{"compound": "tetragonal ZrTiO4", "space_group": "I41/amd, #141", "system": "biaxially strained by +0.5% in the (100) plane", "method": "GGA-PBE", "volume per atom [Å3/atom]": 13}
{"compound": "orthorhombic HfGeO4", "space_group": "Pmn21, #31", "system": "biaxially strained by +1.6% in the (001) plane", "method": "GGA-PBEsol", "cell length a [Å]": 3.895, "b lattice parameter [Å]": 6.247, "lattice constant c [Å]": 8.797, "density ρ [g/cm^3]": 4.889, "mean distance to the closest neighbouring atom [Å]": 1.832, "shortest Hf–X distance (X in the first shell) [Å]": 1.922}